Computed values

- Ag2MgSiS4 in #82: r2SCAN computed band gap 2.27 eV
- ZrGe2O6 in #162: r2SCAN density 5.87 g/cm³, energy above competing phases 35 meV/atom, cohesive energy 5.83 eV/atom
- Mo8BrF47(110) slab in #107: r2SCAN+rVV10 surface energy 0.00 J/m2
- Dy3Sb5O12 in I-43m: r2SCAN volume 15.6 Å³/atom
- AgTe5 in #63: r2SCAN+D4 exfoliation energy 25.9 meV/Å²
- monoclinic MoO2 in P21/c, neutral Mo vacancy: r2SCAN change of the net moment by a vacancy 1.38 μB
- SrMg2Ag4 in I4/mmm: r2SCAN+rVV10 shear modulus 23 GPa, Young's modulus 62 GPa
- Sr2Pd3Sb3 in #71: r2SCAN+rVV10 volume 24.6 Å³/atom